We ran PBEsol on PdAu5 (P2/m, No. 10) and found that its mean atomic volume is 16.5 A^3/atom. We ran r2SCAN on In2AsPS4Se4 (C2, No. 5) and found that its mean separation ⟨d⟩ between arsenic and its 4 closest neighbors is 2.253 Å.